First-principles data

crystal; space group; method; crystal density [g/cc]; energy relative to the most stable decomposition products [meV per atom]; cohesive energy [eV per atom]; DOS at EF [per eV per atom]
Al3CO2; P1; r2SCAN+rVV10; 3.34; 121; 5.95; 0.05